Calculated properties

compound; space group; experiment; theory; remark; E_form [eV atom⁻¹]
Nd₂CuO₄; I4/mmm; -; r2SCAN+rVV10; doubtful: it includes the strain energy of another functional's geometry; -2.89
rock-salt CdS; Fm-3m; CdS (P63mc): formation enthalpy = -161.9 kJ/mol (single crystal, 298 K); PBE+D3(BJ); -; -0.62
Y₃GaN₄; R3̄m; -; LDA; -; -1.60
KNaTiF₆; F4̄3m; -; PET-MAD-S 1.6 (machine-learned potential); -; -3.52
CuGaCl₄; P2/m; -; optB88-vdW; doubtful: it includes the strain energy of another functional's geometry; -1.00
Pb2HfTiO6; P4/mmm; -; WC; -; -2.54
Ni₃Ag₃Sn₂; Pm; -; r2SCAN; -; 0.08
Ru₂Ni₂SiGe₃; Pm; -; PET-OMat-S (machine-learned potential); -; -0.34
HfPb₄Ge₅; I4̄; -; PBEsol; -; 0.36
MoIrAgCu; P3m1; -; PBE; -; 0.07
MgSiN₂; P3m1; -; LDA; -; -1.12
SnPbSi; P3m1; -; PBEsol; doubtful: it includes the strain energy of another functional's geometry; 0.30